{"compound": "AgGaLa4", "space_group": "P4/mcc", "method": "vdW-DF3-opt2", "electronic DOS in a window of about ±0.4 eV centered on the Fermi energy [states/eV per atom]": 1.322}
{"compound": "AsLa2P", "space_group": "P4/mmm", "method": "HSE", "remark": "doubtful: the gap is so narrow that the bands may be crossed or inverted", "calculated energy band gap [eV]": 0.09}
{"compound": "Si4Y3", "space_group": "Cmcm", "system": "gallium atom occupying a silicon lattice site (next to 2 Si), 1 in 16", "method": "r²SCAN", "remark": "doubtful: it includes the strain energy of another functional's geometry", "energy of substitution [eV]": 0.35}
{"compound": "Cu2CdSnTe4", "space_group": "I-42m", "system": "P substituting for Te, 1 in 16", "method": "r²SCAN", "energy of substitution [eV]": 0.66}
{"compound": "TaZn7", "space_group": "Fm-3m", "method": "r2SCAN+SOC", "electronic DOS in a window of about ±0.4 eV centered on the Fermi energy [states/eV per atom]": 0.292}
{"compound": "Al4GaN5", "space_group": "I-4", "system": "(100) surface plane, 10.4 Å film", "method": "HSE", "nearest-neighbor distance averaged over all atoms [Å]": 1.862, "film thickness t from the outermost nuclear positions [Å]": 9.882, "shortest nearest-neighbor distance [Å]": 1.811}
{"compound": "Pt2S2Se4Sn", "space_group": "C2/m", "system": "free-standing 2D crystal, 2 layers", "method": "r2SCAN+D3(BJ)", "calculated smallest valence-to-conduction band gap at the same k-point [eV]": 1.384}
{"compound": "B11 AuTi", "space_group": "P4/nmm", "system": "bismuth atom occupying a gold lattice site, 1 in 16", "method": "HSE", "electronic DOS in a window of about ±0.4 eV centered on the Fermi energy [states/eV per atom]": 0.341}
{"compound": "HgSnYb", "space_group": "P63mc", "system": "(11-20) surface plane, 9.6 Å film", "method": "r²SCAN", "remark": "doubtful: the cells may differ in a second way, such as a distortion that only some of them made, so their differences needn't come from the stated change", "workfunction [eV]": 4.10}
{"compound": "As2MnY6", "space_group": "P31m", "system": "phosphorus atom occupying an arsenic lattice site, 1 in 6", "method": "HSE", "electronic DOS in a window of about ±0.4 eV centered on the Fermi energy [states/eV per atom]": 0.380, "spin polarization around the Fermi energy [%]": -7.50, "total spin moment ms of the cell [μ_B]": 4.255, "max. atomic spin moment ms [μ_B]": 3.934}
{"compound": "CeCo4B4-type B4Rh4Y", "system": "gallium atom occupying a boron lattice site, 1 in 16", "method": "N12", "remark": "doubtful: it includes the strain energy of another functional's geometry", "energy of substitution [eV]": 0.31}
{"compound": "GaPd2Sc", "space_group": "P63/mmc", "system": "(10-10) surface plane, 3.7 Å film", "method": "r2SCAN+SOC", "electronic DOS in a window of about ±0.2 eV centered on the Fermi energy [states/eV per atom]": 0.629}
{"compound": "In6GaBi2", "system": "(001) film, about 8 Å thick (on the ordered crystal's own axes), with Hg for the outermost In", "method": "N12-SX", "remark": "doubtful", "electronic DOS in a window of about ±0.2 eV centered on the Fermi energy [states/eV per atom]": 0.313}
{"compound": "Al4Ni3Rh", "space_group": "P4/mmm", "system": "(110) surface plane, 10.2 Å film", "method": "BLYP", "electronic DOS in a window of about ±0.2 eV centered on the Fermi energy [states/eV per atom]": 0.498}
{"compound": "Al2GaIn3N6", "space_group": "C2", "method": "PET-OMat-S+D3(BJ) (machine-learned potential)", "modulus of rigidity (Hill average) [GPa]": 79.47, "modulus of elasticity (Hill average) [GPa]": 203.5, "Voigt-Reuss-Hill Poisson ratio ν_VRH": 0.280, "theoretical Vickers hardness (Hv, empirical model) [GPa]": 12.00, "aggregate compressional wave velocity VP [km s⁻¹]": 6.663, "transverse wave speed cT in a polycrystalline solid [km s⁻¹]": 3.681}
{"compound": "Ag3Cu2PdSn2", "space_group": "Pm", "method": "BLYP", "electronic DOS in a window of about ±0.4 eV centered on the Fermi energy [states/eV per atom]": 0.314}